[r2SCAN+rVV10] Be2Ga5AlI12 (space group P21): crystallographic density Dx = 4.43 g/cm^3, ΔE vs. competing phases = 48 meV per atom, E_coh per atom = 2.69 eV/atom
[r2SCAN] hexagonal NbB2: crystallographic density Dx = 6.87 g/cm^3, E_coh per atom = 7.03 eV/atom, density of states at the Fermi level = 0.33 per eV per atom [lab value: density = 6.97 g/cm³ (hexagonal), cohesive energy = 480.3 kcal/mol (derived from formation enthalpy at 298 K)]
[PBEsol] Na3AsS4 (space group P-42_1c, No. 114): crystallographic density Dx = 2.63 g/cm^3
[r2SCAN] LaPd2Si (space group Pnma), (211) surface: work function = 3.48 eV
[r2SCAN+rVV10] rhombohedral TiBaO3: crystallographic density Dx = 6.03 g/cm^3, ΔE vs. competing phases = -49 meV per atom, E_coh per atom = 6.63 eV/atom [lab value: TiBaO3 (P4mm): density = 6.02 g/cm³ (300 K)]
[r2SCAN] AlScRb2Ge2 (space group P-4m2, No. 115): volume = 29.2 Å3/atom
[r2SCAN] ThNi2Sn2 (space group P4/nmm), (112) surface (remark: on (112), nearest to Ni): energy of dissociatively adsorbed CH4 with adjacent fragments, using the r²SCAN functional = -0.58 eV
[r2SCAN+rVV10] SiBO3Cl (space group Cc, No. 9): E_form = -2.50 eV/atom
[r2SCAN] WNbO5Br (space group P2_1, No. 4): crystallographic density Dx = 5.35 g/cm^3, ΔE vs. competing phases = 9 meV per atom, E_coh per atom = 6.07 eV/atom
[r2SCAN] PdRhMg2 (space group Pmma, No. 51): magnetic moment = 0.00 μ_B/atom
[r2SCAN] Al2PtTb (space group Cmcm, No. 63): E_form = -1.08 eV/atom
[r2SCAN+rVV10] YPtBi (space group F-43m), (100) surface: surface energy per unit area = 1.33 J/m²
[PBEsol energies in the five-frequency model] Al impurity in Cu at 600 °C: solute diffusion activation energy = 2.07 eV
[HSE06+D3] CsSb4O6I (space group P6/mmm, No. 191): volume = 22.7 Å3/atom
[r2SCAN] Pt3B (space group P-31m, No. 162): E_form = -0.17 eV/atom
[PBEsol] CrNdO4 (space group I4_1/amd, No. 141) (remark: 4f moments left out; the magnetic order is undecided): magnetic moment = 0.17 μ_B/atom